At the r2SCANh level, triclinic Bi7GaTi16O44 [P1, #1] shows an E_form of -2.77 eV atom⁻¹. At the r2SCAN meta-GGA level, orthorhombic TcIr2 [Cmcm, #63] shows a theoretical density of 18.92 g/cc, a formation energy with respect to competing phases of -19 meV atom⁻¹, an atomisation energy per atom of 7.09 eV atom⁻¹ and a N(EF) of 0.62 per eV per atom.